DFT results

amorphous Si:H at 10 at.% H concentration (cell composition H12Si108), reaction Si-Si + H2S → Si-SH + H-Si of one molecule with one Si-Si bond, one typical bond, r = 2.41 Å, CN = 4 for the attacked Si and 4 for the leaving Si, all neighbors Si, leaving-atom angles to the bond 90°/107°/118° by PBE0-D3(BJ) on r²SCAN+rVV10 geometries (remark: barely checked against measurements; a learned potential made the glass; probably about 0.2 eV too low, to judge by coupled cluster on molecules) => barrier height from the molecule's lowest-energy configuration adjacent to the bond 1.29 eV
gas-phase dissociation Se(NH2)(OtBu)⁺ → Se(OtBu)⁺ + NH2 by ωB97M-V//ωB97X-D3(BJ) (remark: not checked against measurements) => reaction energy for dissociation at 0 K 2.96 eV
pristine wurtzite ZnO(10-10), surface Zn atom (bonded to 3 O, and to N of the adsorbate; 0.1 Å above the adsorbate-free surface's top heavy atom; one of 2 alike) beside the adsorbed product of the step Zr(NMe2)4 → Zr(NMe2)3* + NMe2*, coverage = 0.75/nm2 by HSE06 ΔSCF on r²SCAN+rVV10 geometries (remark: its lab check passed, but had no case like this; the product may have lower forms) => Zn 2p3/2 chemical shift referenced to the substrate's own Zn 2p3/2 line -0.03 eV
CH3* on Al/Ir-terminated IrAl(110) precovered with 2.9 PF3/nm², A = 1.02 nm² by RPBE//rev-vdW-DF2 (remark: the same calculation in rev-vdW-DF2 missed its lab check on clean surfaces) => surface binding energy of the adsorbate, Eb (negative if bound) -1.54 eV, change in adsorption energy relative to the clean surface (positive = weaker binding) 0.03 eV
RuTi in Pm-3m, bound Cl–vacancy pair, with the vacancy on the Ti site,, Cl neighbouring 8 Ru and 5 Ti, vacancy creation included, Cl from HCl precursor giving off H2, Ti removed to its elemental phase by r²SCAN+rVV10 on rescaled r²SCAN geometries (remark: not checked against measurements) => solution energy E_sol excluding zero-point energy 5.54 eV, zero-point-corrected dissolution energy (zero-point term from r²SCAN) 5.53 eV
IrCl3* on Si-precovered Ir(111), 7.8 Si nm⁻², A = 1.03 nm² by rev-vdW-DF2 (remark: this method missed its lab check on clean surfaces; the surface itself rearranges; a pose with a barely broken bond is lower; an adsorbed state may be short-lived; it may split as it lands) => surface binding energy of the adsorbate, Eb (negative if bound) -5.00 eV
reaction Zr(CH3)2Cp2* → Zr(cyclo[CCHCHCHCH])(CH3)2(Cp)* + H* on Al-terminated D023-ZrAl3(110) by harmonic transition-state theory on RPBE//rev-vdW-DF2 (remark: the reactant is unbound in this method, so this means little) => log₁₀ of the forward rate constant kf (s⁻¹) at 200 °C 2.2, log₁₀ of the forward rate constant kf (s⁻¹) at 300 °C 4.0, log₁₀ of the forward rate constant kf (s⁻¹) at 400 °C 5.3
Nb4N3 in I4/mmm, Ir migration by the vacancy mechanism, on Nb's site, paired with a vacancy of Nb by PBEsol on r²SCAN geometries (remark: the same calculation in r2SCAN missed its lab check) => diffusion activation energy at constant vacancy concentration 3.07 eV
gas-phase ion-pair formation e⁻ + Ge(NMe2) → Ge⁻ + NMe2⁺ (rearranged) + e⁻ by PBE0-D3(BJ)//ωB97X-D3(BJ) (remark: not checked against measurements) => reaction threshold energy from thermochemistry at 0 K 7.71 eV
vacancy-compensated Gd-doped Pca2₁ HfO2, Gd on 6.25% of cation sites and vacancies on 1.56% of O sites, biaxially strained (+2%) (111) film, single Hf30Gd2O63 SQS, coherent polarization reversal by exchange of the polar and nonpolar spacer layers by r²SCAN (remark: the same calculation in r2SCAN+rVV10 missed its lab check; another path to the same state is lower; real films switch at far lower fields) => homogeneous-switching coercive field from the path's steepest slope, forward 11.2 MV/cm, intrinsic switching field from the maximum slope of the energy path, backward 9.9 MV/cm
interstitial C near the SiO2/4H-SiC interfaces on both polar faces (model 3), 0.6 Å into the amorphous SiO2 from interface 2, the C face, (000-1), of 4H-SiC against SiO2, bonded to 1 C + 1 O at charge +2, bonded to 1 C + 1 H + 2 Si at charge -2, Fermi level at the VBM of 4H-SiC, against graphite by HSE (remark: one site in one model; includes a wider rearrangement of the stack; the defect moves or rebonds away from this site; not checked against measurements) => ΔEf, charge state -1 5.68 eV
product complex of the gas-phase ligand exchange MoH2(EtCp)2 + SiH2Cl2 → MoH(EtCp)2Cl + SiH3Cl, singlet state by PBE0-D3(BJ)//ωB97X-D3(BJ) (remark: not checked against measurements) => ΔH_298 with respect to the isolated reactants 1.5 kJ mol⁻¹
amorphous In-Zn-O with In:Zn = 1:3, Zn atom (bonded to 4 O; 3.75 Å from the defect) at an O vacancy (charge +2; the missing O was bonded to 4 Zn; nearest metals Zn at 1.5 Å, Zn at 1.9 Å, Zn at 2.8 Å, Zn at 2.9 Å and Zn at 3.0 Å) by r²SCAN (remark: such values missed their lab check; a learned potential made the glass; includes a lasting rearrangement of the glass) => C_Q(⁶⁷Zn) -13.8 MHz, asymmetry ηQ of the quadrupole coupling tensor 0.54
F-terminated Si(100)-(2×1) (one F per dimer atom), Ta atom (bonded to 5 N, and to F of the surface) of intact adsorbed Ta(NMe2)5, coverage = 0.85/nm2 by r²SCAN ΔSCF on r²SCAN+rVV10 geometries (remark: not checked against measurements; at best metastable, as a reacted form is lower; less sure for a transition metal in a compound) => ΔEB(Ta 4f7/2) relative to Ta bonded to 5 N in gas-phase PDMAT 1.45 eV, initial-state part of the Ta 4f7/2 shift (relative to Ta bonded to 5 N in gaseous Ta(NMe2)5) 2.49 eV, final-state (screening) part of the Ta 4f7/2 shift (relative to Ta bonded to 5 N in gaseous Ta(NMe2)5) -1.04 eV
Al3Sc in Pm-3m, L12 structure, in hydrostatic tension by r²SCAN (remark: past the first instability in r2SCAN) => lowest phonon frequency on a small supercell's q-grid at mean linear strain ε = 12% (zone-centre acoustic modes omitted, negative for an unstable mode) -1.72 THz
AlP (F-43m) with 6.25% of the Al atoms replaced by C (1.5×10²¹ cm⁻³), periodic neutral impurities, r2SCAN lattice of the undoped host, spin-orbit coupling neglected by TASK on r²SCAN geometries (remark: not checked against measurements) => calculated average majority-spin in-gap impurity band energy relative to the VBM 1.78 eV, calculated E_min − E_VBM for the majority-spin impurity band in the gap 1.57 eV, calculated E_top − E_VBM of the majority-spin in-gap impurity band 1.87 eV, electron filling of the in-gap majority-spin dopant band 97 %, projection of the spin-up (majority) in-gap impurity band onto the C atom 25 %, projection of the spin-up (majority) in-gap impurity band onto the atoms adjacent to C 44 %